Simulation summary

formula, space group, system, functional, remark, surface energy [J/m2]
strontium zinc oxide, Pnma, "(001) surface, 16.9 Å thick film", PET-OMat-S+D3(BJ) (machine-learned potential), -, 1.25
PdF2, Pa-3, "(001) surface, 5.3 Å film", GGA-PBEsol, "doubtful: the cells may differ in a second way, such as a distortion that only some of them made, so their differences needn't come from the stated change", -0.06